Simulation summary

## BaAuSn in P6_3/mmc, No. 194
DFT (PBEsol) results
elastic stiffness constant C33: 44.06 GPa
elastic stiffness constant C44: 16.33 GPa
Poisson's ratio (Voigt–Reuss–Hill average): 0.346
isotropic aggregate VP: 2.894 km s⁻¹
vt (polycrystal): 1.404 km s⁻¹
θD from elastic constants: 149.9 K

## Hf2SnSb3 in P-4m2, No. 115
DFT (PBEsol) results
elastic stiffness constant C33: 201.7 GPa
elastic stiffness constant C44: 36.88 GPa
Poisson's ratio (Voigt–Reuss–Hill average): 0.284
isotropic aggregate VP: 4.019 km s⁻¹
vt (polycrystal): 2.209 km s⁻¹
θD from elastic constants: 257.2 K

## CuGa3Bi2Se2 in P-4m2
DFT (LDA) results
elastic stiffness constant C33: 73.31 GPa
elastic stiffness constant C44: 31.18 GPa
Poisson's ratio (Voigt–Reuss–Hill average): 0.319
isotropic aggregate VP: 3.597 km s⁻¹
vt (polycrystal): 1.855 km s⁻¹
θD from elastic constants: 209.6 K

## BeSiSb2 in I-42d, No. 122
DFT (PBEsol) results
elastic stiffness constant C33: 103.6 GPa
elastic stiffness constant C44: 50.44 GPa
Poisson's ratio (Voigt–Reuss–Hill average): 0.227
isotropic aggregate VP: 4.934 km s⁻¹
vt (polycrystal): 2.932 km s⁻¹
θD from elastic constants: 334.5 K